Task: estimate the r2SCAN+rVV10 result for sphalerite-type Al0.67Sc0.33N with Lu occupying 8.33% of the cation sublattice (stress-free, Al28Sc16Lu4N48 SQS supercell, one configuration).
Answer: volume per cation 24.18 Å^3

Q: What does r2SCAN+rVV10 give for Hf0.5Zr0.5O2 in the tetragonal P42/nmc structure with La replacing 6.25% of the cations, charge-balanced by vacancies on 1.56% of the O sites (-1% biaxial strain relative to the polar phase's (001) plane, lowest-energy orientation for this phase, one Hf15Zr15La2O63 SQS cell)?
A: The volume per cation is 33.64 Å^3 and the mean of the two in-plane normal stresses (positive in tension) is -3.7 GPa.

Task: estimate the r2SCAN+rVV10 result for antipolar orthorhombic (Pbca) Hf0.5Zr0.5O2 with Ca on 3.12% of the cation sites and compensating vacancies on 1.56% of the O sites (clamped to the polar phase's (111) plane at -3% biaxial strain, in its own lowest orientation, one quasi-random Zr16Hf15CaO63 cell).
Answer: volume per cation 32.43 Å^3 and mean of the two in-plane normal stresses (positive in tension) -11.8 GPa

Q: What does r2SCAN+rVV10 give for polar orthorhombic (Pca21) HfO2 with Sc on 6.25% of the cation sites and compensating vacancies on 1.56% of the O sites ((001) film at -3% biaxial strain, one quasi-random Hf30Sc2O63 cell, uniform polarization reversal with the polar and spacer layers swapping roles)?
A: The transition-state cell volume normalised by the number of cation sites is 31.72 Å^3 and the calculated electronic band gap (at the transition state) is 4.5 eV.

Q: What does r2SCAN+rVV10 give for polar orthorhombic (Pca21) ZrO2 with Gd on 12.5% of the cation sites and compensating vacancies on 3.12% of the O sites (stress-free, one quasi-random Zr28Gd4O62 cell) (remark: a more distorted form of the stress-free polar phase is lower)?
A: The volume per cation is 34.94 Å^3 and the average polar anion displacement relative to the fluorite structure is 0.240 Å.

Task: estimate the r2SCAN+rVV10 result for rock salt AlN with Sr on 4.17% of the cation sites and Sn on 4.17% of the cation sites (stress-free, one quasi-random Al44Sr2Sn2N48 cell).
Answer: volume per cation 17.57 Å^3

Q: What does r2SCAN+rVV10 give for Er-doped polar orthorhombic HfO2 (Pca2₁) with Er on 6.25% of cation sites and charge-compensating vacancies on 1.56% of O sites ((001) film, εxx = εyy = +2%, single SQS cell (Hf30Er2O63))?
A: The volume per cation is 34.40 Å^3, the average polar anion displacement relative to the fluorite structure is 0.254 Å and the mean of the two in-plane normal stresses (positive in tension) is 8.4 GPa.

Q: What does r2SCAN+rVV10 give for Al0.67Sc0.33N with 2.08% cation-site B doping in the layered-hexagonal (h-BN-type) phase, layers held planar (stress-free, Al31Sc16BN48 SQS supercell, one configuration)?
A: The volume per cation is 21.70 Å^3 and the lattice constant ratio (c/a) is 1.268.

Task: estimate the r2SCAN+rVV10 result for B1-phase ZnO with Mg occupying 25% of cation sites (stress-free, Zn36Mg12O48 SQS supercell, one configuration).
Answer: volume per cation 19.06 Å^3

Q: What does r2SCAN+rVV10 give for tetragonal (P42/nmc) Hf0.5Zr0.5O2 (clamped to the polar phase's (001) plane at -1% biaxial strain, in its own lowest orientation, one quasi-random Hf16Zr16O64 cell)?
A: The volume per cation is 32.96 Å^3 and the mean of the two in-plane normal stresses (positive in tension) is -3.6 GPa.

Task: estimate the r2SCAN+rVV10 result for Al-doped polar orthorhombic Hf0.5Zr0.5O2 (Pca2₁) with Al on 6.25% of cation sites and charge-compensating vacancies on 1.56% of O sites (+2% biaxially strained (111) film, disorder represented by a single Hf15Zr15Al2O63 SQS, concerted polarization flip, polar and spacer layers exchanging roles) (remark: the band's highest image may be no saddle; another path to the same state is lower).
Answer: transition-state cell volume normalised by the number of cation sites 34.77 Å^3 and calculated electronic band gap (at the transition state) 4.0 eV

Task: estimate the r2SCAN+rVV10 result for wurtzite-type GaN with scandium substituted on 41.7% of the cation sites ((0001) film biaxially strained by +2%, one Ga28Sc20N48 SQS, P reversal in 48 f.u., lowest path found, path unconstrained).
Answer: transition-state cell volume normalised by the number of cation sites 25.08 Å^3, axial ratio c/a at the transition state 1.474 and calculated electronic band gap (at the transition state) 2.4 eV

Task: estimate the r2SCAN+rVV10 result for tetragonal (P42/nmc) HfO2 with La on 18.8% of the cation sites and compensating vacancies on 4.69% of the O sites (stress-free, one quasi-random Hf26La6O61 cell) (remark: the tetragonal cell is distorted, and is tetragonal only on average).
Answer: volume per cation 34.94 Å^3

Q: What does r2SCAN+rVV10 give for Ni-doped polar orthorhombic ZrO2 (Pca2₁) with Ni on 9.38% of cation sites and charge-compensating vacancies on 4.69% of O sites (stress-free, Zr29Ni3O61 SQS supercell, one configuration)?
A: The volume per cation is 33.59 Å^3, the average polar anion displacement relative to the fluorite structure is 0.214 Å and the net cell spin moment with initial moments aligned parallel is 6 μB.

Task: estimate the r2SCAN+rVV10 result for polar orthorhombic (Pca21) Hf0.5Zr0.5O2 with Mg on 3.12% of the cation sites and compensating vacancies on 1.56% of the O sites (stress-free, one quasi-random Zr16Hf15MgO63 cell, uniform polarization reversal with oxygen crossing the cation planes, through Pbcm).
Answer: transition-state cell volume normalised by the number of cation sites 32.79 Å^3 and calculated electronic band gap (at the transition state) 3.9 eV

Q: What does r2SCAN+rVV10 give for polar orthorhombic (Pca21) Hf0.5Zr0.5O2 with Nb on 12.5% of the cation sites and N on 6.25% of the anion sites (stress-free, one quasi-random Hf14Zr14Nb4O60N4 cell, uniform polarization reversal with the polar and spacer layers swapping roles) (remark: another path to the same state is lower)?
A: The transition-state cell volume normalised by the number of cation sites is 35.42 Å^3 and the calculated electronic band gap (at the transition state) is 3.1 eV.

Q: What does r2SCAN+rVV10 give for cation-deficient wurtzite Al0.75Sc0.25N with 6.25% of cation sites vacant to compensate Ti on 18.8% of cation sites (stress-free, Al24Sc12Ti9N48 SQS supercell, one configuration)?
A: The volume per cation is 22.59 Å^3, the lattice constant ratio (c/a) is 1.416 and the mean u parameter is 0.4313.

Q: What does r2SCAN+rVV10 give for orthorhombic Pca2₁ ZrO2 ((111) film, +3% biaxial strain, homogeneous switching via the tetragonal phase) (remark: the tetragonal structure is no minimum here, so the path may pass by others)?
A: The transition-state cell volume normalised by the number of cation sites is 34.83 Å^3 and the calculated electronic band gap (at the transition state) is 4.5 eV.

Task: estimate the r2SCAN+rVV10 result for Pbcn-phase Hf0.5Zr0.5O2 with Sn substituting 12.5% of the cations (stress-free, Hf14Zr14Sn4O64 SQS supercell, one configuration).
Answer: volume per cation 36.46 Å^3

Q: What does r2SCAN+rVV10 give for tetragonal Hf0.5Zr0.5O2 in P42/nmc with Gd at 6.25% and Ga at 6.25% of the cation sites and O vacancies at 3.12% of the O sites for charge neutrality (stress-free, Hf14Zr14Gd2Ga2O62 SQS supercell, one configuration)?
A: The volume per cation is 33.27 Å^3.

Q: What does r2SCAN+rVV10 give for wurtzite AlN with Hf on 4.17% of the cation sites and C on 4.17% of the anion sites (stress-free, Al46Hf2C2N46 SQS supercell, one configuration)?
A: The volume per cation is 21.17 Å^3, the lattice constant ratio (c/a) is 1.580 and the mean u parameter is 0.3863.

Task: estimate the r2SCAN+rVV10 result for wurtzite-type Ga0.75Sc0.25N with lanthanum substituted on 16.7% of the cation sites (stress-free, Ga28Sc12La8N48 SQS supercell, one configuration).
Answer: volume per cation 26.80 Å^3, lattice constant ratio (c/a) 1.560 and mean u parameter 0.3900

Task: estimate the r2SCAN+rVV10 result for wurtzite GaN with Zn on 4.17% of the cation sites and Ge on 4.17% of the cation sites (stress-free, one quasi-random Ga44Zn2Ge2N48 cell).
Answer: volume per cation 22.63 Å^3, lattice constant ratio (c/a) 1.629 and mean u parameter 0.3766

Q: What does r2SCAN+rVV10 give for zincblende Zn0.67Mg0.33O with 2.08% Sn and 2.08% charge-compensating vacancies on the cation sublattice (stress-free, Zn30Mg16SnO48 SQS supercell, one configuration)?
A: The volume per cation is 23.61 Å^3.

Task: estimate the r2SCAN+rVV10 result for m-phase ZrO2 (P21/c) with a titanium content of 6.25% of all cations (-1% biaxial strain relative to the polar phase's (111) plane, lowest-energy orientation for this phase, one Zr30Ti2O64 SQS cell) (remark: the monoclinic phase is strongly distorted).
Answer: volume per cation 34.93 Å^3 and mean of the two in-plane normal stresses (positive in tension) -0.1 GPa

Q: What does r2SCAN+rVV10 give for Hf0.5Zr0.5O2 in the tetragonal P42/nmc structure with Gd replacing 6.25% of the cations, charge-balanced by vacancies on 1.56% of the O sites (-3% biaxial strain relative to the polar phase's (111) plane, lowest-energy orientation for this phase, one Hf15Zr15Gd2O63 SQS cell) (remark: the tetragonal cell is distorted, and is tetragonal only on average)?
A: The volume per cation is 33.87 Å^3 and the mean of the two in-plane normal stresses (positive in tension) is -2.5 GPa.

Q: What does r2SCAN+rVV10 give for wurtzite-type GaN with indium substituted on 8.33% of the cation sites ((0001) film, εxx = εyy = 0%, single SQS cell (Ga44In4N48))?
A: The volume per cation is 23.23 Å^3, the lattice constant ratio (c/a) is 1.627, the mean u parameter is 0.3770 and the mean of the two in-plane normal stresses (positive in tension) is 0.0 GPa.

Task: estimate the r2SCAN+rVV10 result for wurtzite-type AlN with zinc substituted on 25% and vanadium on 12.5% of the cation sites (zero pressure, single Al30Zn12V6N48 SQS realization, lowest switching path found with all atoms free to move independently, 48 f.u.).
Answer: transition-state cell volume normalised by the number of cation sites 22.00 Å^3, axial ratio c/a at the transition state 1.605 and calculated electronic band gap (at the transition state) 0.4 eV

Q: What does r2SCAN+rVV10 give for wurtzite-type Al0.67Sc0.33N with yttrium substituted on 16.7% of the cation sites ((0001) film, εxx = εyy = +1%, single SQS cell (Al24Sc16Y8N48))?
A: The volume per cation is 25.22 Å^3, the lattice constant ratio (c/a) is 1.433, the mean u parameter is 0.4168 and the mean of the two in-plane normal stresses (positive in tension) is 2.0 GPa.

Q: What does r2SCAN+rVV10 give for rock-salt AlN co-doped with 25 at.% Mg and 12.5 at.% Ta (cation basis) (stress-free, Al30Mg12Ta6N48 SQS supercell, one configuration)?
A: The volume per cation is 18.12 Å^3.

Task: estimate the r2SCAN+rVV10 result for tetragonal (P42/nmc) HfO2 with La on 6.25% of the cation sites, compensating vacancies on 1.56% of the O sites and uncompensated vacancies on 3.12% of the O sites (stress-free, one quasi-random Hf30La2O61 cell) (remark: the tetragonal cell is distorted, and is tetragonal only on average).
Answer: volume per cation 33.52 Å^3

Q: What does r2SCAN+rVV10 give for wurtzite-type AlN with scandium substituted on 41.7% of the cation sites ((0001) film, εxx = εyy = +2%, single SQS cell (Al28Sc20N48))?
A: The volume per cation is 23.61 Å^3, the lattice constant ratio (c/a) is 1.420, the mean u parameter is 0.4192 and the mean of the two in-plane normal stresses (positive in tension) is 3.6 GPa.